Calculated properties

## Ge, Zn_i center
r²SCAN results
distance from the Zn atom to its nearest neighbour, Ge (charge +2): 2.55 Å